According to ωB97M-V/SMD//B3LYP-D4 with no outer waters, the aqueous conversion of [Zn(C2O4)(OH)(H2O)2]⁻ (distorted trigonal bipyramidal, singlet, ligand bound by 2 carboxyl O) to [Zn(C2O4)(OH)(H2O)3]⁻ (octahedral, singlet, ligand bound by 2 carboxyl O) (balanced by liquid water; ligand, in any protonation state: oxalate) (remark: not checked against measurements) has a standard Gibbs energy change at 25 °C of 11.4 kJ/mol.

At the r2SCAN + Landauer transport level, the (21-31) twin boundary in WC-type TaN (remark: this method missed its lab check on pure metals' clean boundaries; sensitive to the cell, as the crystal has few channels) shows an area-normalized resistance of 47.9 fΩ m², a mean probability of electron backscattering at the interface of 61.9 % and a Landauer–Büttiker conductance per unit area of 0.01293 ×10¹⁵ S/m².